Computed values

La2Hf2O5Se2 [I4/mmm], (101) surface, 8.0 Å film | hybrid DFT (HSE06) | calculated band gap: 2.84 eV
Zn3NiO4 [Cmmm, No. 65] | PBEsol+U (remark: not the ground state) | net moment: 0.25 μB per atom
BaTeSe2 [C2/c], (001) surface, 3.6 Å film | HSE06+BSE | binding energy of the lowest direct exciton: 1.201 eV | energy of the lowest bright exciton: 0.781 eV
La4Ni3CO7 [Immm], far pair | DFT-PBEsol | density of states within about 0.4 eV of the Fermi level: 0.432 states/eV per atom | spin polarisation near the Fermi level: -4.22 % | largest spin moment on one atom: 0.148 μB
HfTe, slab cut parallel to the (11-20) plane, around 7 angstroms thick, outermost tellurium swapped out for sulfur | DFT-PBEsol | work function: 3.50 eV
K2PdTe2 [Immm, No. 71] | DFT (r2SCAN) | volume: 32.8 Å³ per atom
ordered Hf0.5Zr0.25Ti0.25N [C2/m, No. 12], (010)-oriented surface, 6.3 Å thick layer | DFT (LDA) (remark: doubtful: it includes the strain energy of another functional's geometry) | surface energy: 3.36 J/m²
tetragonal scheelite BiVO4, (101)-oriented surface, 4.7 Å thick layer | HISS | calculated smallest direct gap: 5.114 eV
ordered YSc0.5In0.5N2 [Pmm2, No. 25], neutral V_Y (site 2 of 2), supercell of 32 atoms | PBEsol+SOC (remark: doubtful: the moment doesn't fit the electron count, so bands are partly filled on this k-mesh) | net spin moment of the cell: 1.462 μB | largest spin moment on one atom: 0.203 μB | largest orbital moment on one atom, in size: 0.001 μB
Sc2InN3 [C2/c, No. 15], (010)-oriented surface, 14.4 Å thick layer | DFT (LDA) (remark: doubtful: it includes the strain energy of another functional's geometry) | surface energy: 2.41 J/m²
RhCu5, slab cut parallel to the (010) plane, thickness ≈ 7 Å | DFT (r2SCAN) | calculated band gap: 0.00 eV
CoFe [P-6m2, No. 187], Al_Fe, 1-in-18 replacement | r2SCAN+rVV10 | density of states within about 0.4 eV of the Fermi level: 0.994 states/eV per atom | spin polarisation near the Fermi level: -71.40 % | largest spin moment on one atom: 2.834 μB